DFT results

compound  space group  system  functional  remark  result
third intermediate in the aqueous cleavage of the Si-O bond of SiF3-OSiH3 (a cluster model of SiO2) by H2F3⁻  -  3 further explicit waters, etchant at 1 mol/L, associative path; at this point: adduct  B3LYP-D4/C-PCM  -  Si-O distance (bond to the leaving group) 1.874 Å
gaseous Li(OH)⁻  -  doublet, anion of: hydroxolithium  ωB97X-D3(BJ)  more diffuse functions might bind the anion more  zero-point energy 0.334 eV
C2H2_ads on molybdenum (321)  -  -  r²SCAN+rVV10//rev-vdW-DF2  the same calculation in rev-vdW-DF2 missed its lab check on binding energies  harmonic free energy of adsorption at 10 Pa (200 °C) -2.94 eV; harmonic free energy of adsorption at 10 Pa (300 °C) -2.68 eV; harmonic free energy of adsorption at 10 Pa (400 °C) -2.42 eV
P_Se in free-standing puckered monolayer SnSe  -  -  r²SCAN+rVV10  depends on the cell's size; the carrier is lower when delocalised; such values missed their lab check  transition level above valence band (+1/0) -0.12 eV; transition level below conduction band (+1/0) 1.51 eV; transition level relative to the vacuum level (+1/0) -4.77 eV
the reaction Ni(dmap)* → Ni(CH3N(CH2)CH2CH(CH3)O)* + H* on Ni-terminated δ-Ni2Si(100) (axes b < a < c)  -  dmap: 1-dimethylamino-2-propoxide  harmonic transition-state theory on rev-vdW-DF2  this method missed its lab check on barriers; the barrier may be too low, as DFT didn't follow the whole path  log10 of the forward rate constant in s⁻¹ (200 °C) 2.8; log10 of the forward rate constant in s⁻¹ (300 °C) 4.7; log10 of the forward rate constant in s⁻¹ (400 °C) 6.0; log10 of the backward rate constant in s⁻¹ (300 °C, per site at unit coverages) 8.0
gaseous WCl4(NH2)⁻  -  triplet, anion of: amidotetrachlorotungsten  ωB97X-D3(BJ)  -  highest Hirshfeld spin population on one Cl atom 0.11; Hirshfeld spin population on the amido ligand 0.04
bare Ru(0001)  -  trichloro(cyclopentadienyl)hafnium adsorbed on a full inhibitor layer of (dimethylamino)trimethylsilane (bound by SiMe3(NMe2) → SiC5H14N* + ½ H2; 1.9 per nm²), 1.57 nm² cell  optB88-vdW//r²SCAN+rVV10  not checked against measurements; it binds more strongly between the inhibitors  molecular adsorption energy (negative if bound) -0.64 eV
alpha-Ga2O3  R-3c  Mo_Ga, charge +3, no free-carrier scattering, 1e20 defects/cm³, averaged over directions  r²SCAN + T-matrix and Boltzmann transport  this method missed its lab check on dopants that give free carriers; the defect's scattering is probably a little low; the change in the bonds probably reaches beyond the atoms calculated  reduction of the lattice thermal conductivity at 300 K 18 %; added thermal resistivity at 300 K 13 m K/kW
3C-CSi  F-43m  Te_C, charge +1, 1 unpaired electron, no free-carrier scattering  HSE06 (partly with r²SCAN force constants) + T-matrix and Boltzmann transport  the same calculation in r2SCAN missed its lab check on dopants that give free carriers; the defect's scattering is probably a little low; leaves out scattering by the defect's spin or reorientation; may not be converged in the phonon mesh; rough, as it's largely extrapolated to long waves  lattice thermal conductivity at 300 K (1e21 defects/cm³) 55.4 W/(m K)
H on O's site in a stack of amorphous HfO2 between Pt(111) electrodes  -  1.9 Å from the electrode's outer plane at interface 1, at a site bonded to 2 Hf + 1 Pt, 9.9×10¹³ per cm²  r2SCAN  one site in one model; the defect moves or rebonds away from this site  number of Bader electrons that the electrode gains from the defect 1.40; length of the H atom's shortest bond, to O 0.990 Å; Bader charge of the H atom 0.54 e
bare Pnma-NiSi(010) (shortest cell edge along b)  -  surface Ni atom (bonded to 4 Si, and to Cl of the adsorbate; 0.2 Å above the adsorbate-free surface's top heavy atom) beside reacted SiHCl3 (split into Cl2HSi (on Ni and Si) and Cl (on Si)), coverage 0.89 per nm²  r²SCAN ΔSCF on r²SCAN+rVV10 geometries  its lab check passed, but had no case like this; the thin slab distorts; the surface is metastable, as it has a lower form; other products may be lower  core-level Ni 2p3/2 binding-energy shift (relative to the substrate's own line) -0.91 eV; initial-state part of the Ni 2p3/2 shift (relative to the substrate's own line) -0.92 eV; final-state (screening) part of the Ni 2p3/2 shift (relative to the substrate's own line) 0.01 eV
the reaction CH2NH* → CH2N* + H* on Si-terminated tetragonal MoSi2(112)  -  -  harmonic transition-state theory on r²SCAN+rVV10//rev-vdW-DF2  the same calculation in rev-vdW-DF2 missed its lab check on barriers  log10 of the forward rate constant in s⁻¹ (200 °C) -0.1; log10 of the forward rate constant in s⁻¹ (300 °C) 2.2; log10 of the forward rate constant in s⁻¹ (400 °C) 3.7; log10 of the backward rate constant in s⁻¹ (300 °C, per site at unit coverages) 0.1; log10 of the reaction probability per collision from the gas (300 °C) 0.0